Calculated properties

1. Mg2Rb2PAs (#99): DFT (r2SCAN) formation energy -0.81 eV per atom
2. SeO2 (P42/mbc), -3% biaxial strain in the (001) plane, other dimensions held: HISS calculated band gap 5.80 eV
3. LiRuF6 (lithium ruthenium fluoride) (#149), +3% (11-20) biaxial strain, out-of-plane dimension fixed: DFT (PBEsol) net magnetic moment 0.38 μB per atom
4. CuO (copper oxide) (#131): BLYP density of states within about 0.2 eV of the Fermi level 0.553 states/eV per atom, mean Fermi velocity 2.945 10⁵ m/s, Drude plasma energy (mean over directions) 3.493 eV, Drude plasma energy (in the basal plane) 2.922 eV, Drude plasma energy (along c) 4.420 eV, resistivity times mean free path, ρλ (mean over directions) 13.17 10⁻¹⁶ Ω m²